Simulation summary

crystal, space group, case, method, remark, ΔE_sub [eV]
tetragonal Nb2TiMoC4, "I-4m2, tetragonal", "Hf on the Mo site (Hf(Mo)), 1 in 4", HSE, doubtful: it includes the strain energy of another functional's geometry, -2.50
Nb2PtPd9, P4/mmm, "In substituting for Pd (site 3 of 4), 1 in 18", r²SCAN, doubtful, 1.48
B2 CoGa, Pm-3m, "Al substituting for Co, 1 in 16", r²SCAN, doubtful, 0.34
orthorhombic Cs2AgNbSe4, "Fddd, orthorhombic", "Sn on the Nb site (Sn(Nb)), 1 in 4", PET-OMat-S (machine-learned potential), -, 2.42
trigonal WSi4C5, "P3m1, trigonal", "B on the Si site (B(Si)) (site 2 of 4), 1 in 16", r²SCAN, -, 1.96
cubic ScNi2Sb, "Fm-3m, cubic", "Ga on the Sb site (Ga(Sb)), 1 in 8", GGA-PBEsol, -, -0.04
HfZr2S6, R-3, "Ta substituting for Hf, 1 in 4", PET-MAD-S 1.6+D3(BJ) (machine-learned potential), -, 1.81
Pt3In7, Im-3m, "Sn substituting for Pt, 1 in 12", r²SCAN, -, 2.58
KLaSiS4, P21, "Ca substituting for K, 1 in 4", vdW-DF3-opt2, doubtful: it includes the strain energy of another functional's geometry, 0.42
monoclinic AsOF, "P2_1/c, monoclinic", "P on the As site (P(As)), 1 in 8", r²SCAN, doubtful: it includes the strain energy of another functional's geometry, -0.88
tetragonal Co3CuAl4, "P4/mmm, tetragonal", "Ge on the Al site (Ge(Al)) (13-fold site), 1 in 16", GGA-PBEsol, -, 1.02
orthorhombic tantala, "Cmmm, orthorhombic", "Rh on the Ta site (Rh(Ta)), 1 in 12", r2SCAN+D3(BJ), doubtful: it includes the strain energy of another functional's geometry, 9.52
SnSiGe2, Amm2, "Co substituting for Si, 1 in 8", r²SCAN, -, 1.53
trigonal Ge3Si8C, "P3m1, trigonal", "Sn on the Si site (Sn(Si)) (site 5 of 8), 1 in 32", LDA, doubtful: it includes the strain energy of another functional's geometry, 0.85
V2MoIr, Fm-3m, "W substituting for V, 1 in 16", GGA-PBEsol, -, 1.06
rhombohedral Ba2CaBiO6, "R-3, rhombohedral", "Cd on the Ca site (Cd(Ca)), 1 in 4", HSE, doubtful: it includes the strain energy of another functional's geometry, 3.75
rhombohedral ordered In1.5Ga1.5Se4, "R-3m, rhombohedral", "Cl on the Se site (Cl(Se)) (next to 2 Ga and 2 In), 1 in 16", HSE, "doubtful: the cells may differ in a second way, such as a distortion that only some of them made, so their differences needn't come from the stated change", -0.24
trigonal TiPtTe4, "P-3m1, trigonal", "Al on the Pt site (Al(Pt)), 1 in 4", rVV10, -, 0.25
Pt3SeS5, -, "Cu on the Pt site (Cu(Pt)) (next to 6 S) in a sheet, 1 in 9", PET-OMat-S+D3(BJ) (machine-learned potential), -, 2.03
hexagonal Ti3Ir2Sn3, "P-62m, hexagonal", "Sc on the Ti site (Sc(Ti)), 1 in 9", MACE-MPA-0 (machine-learned potential), -, -0.61
thortveitite (scandium disilicate), -, "Zn on the Si site (Zn(Si)), 1 in 8", GGA-PBEsol, -, 8.92
Li2MgIr, P-43m, "Cd substituting for Mg (next to 4 Ir, 4 Li and 6 Mg), 1 in 8", PET-OMat-S (machine-learned potential), -, 0.46
cubic lanthanum zirconate, "Fd-3m, cubic", "Lu on the La site (Lu(La)), 1 in 8", GGA-PBEsol, -, 0.43
cubic barium iron niobate, "Fm-3m, cubic", "Sn on the Nb site (Sn(Nb)), 1 in 4", r²SCAN, not the ground state, 5.77
orthorhombic AgCNS, -, "Te on the Ag site (Te(Ag)), 1 in 8", AM05, doubtful: it includes the strain energy of another functional's geometry, 1.38
monoclinic ordered AgInS0.5Se1.5, "C2, monoclinic", "Sb on the S site (Sb(S)), 1 in 4", MACE-MPA-0 (machine-learned potential), -, 1.12
monoclinic ZrTi2NiSi4, "Pm, monoclinic", "vanadium on the Zr site, 1 in 4", HSE, doubtful: it includes the strain energy of another functional's geometry, 1.26
tetragonal MnPtNi2N, "P4/mmm, tetragonal", "Cu on the Mn site (Cu(Mn)), 1 in 8", r²SCAN, -, 1.46
orthorhombic Sr2Pt4Al3Si, "C222, orthorhombic", "Cd on the Al site (Cd(Al)) (4-fold site), 1 in 9", GGA-PBEsol, -, 1.11
delta′-dititanium nitride, -, "Rh on the Ti site (Rh(Ti)), 1 in 20", r²SCAN, -, 2.20
cubic palladium diselenide, -, "vanadium on the Pd site, 1 in 8", GGA-PBEsol, -, -0.93
rhombohedral Zr2PS2, "R-3m, rhombohedral", "C on the S site (C(S)), 1 in 14", r2SCAN+SOC, doubtful: it includes the strain energy of another functional's geometry, 3.53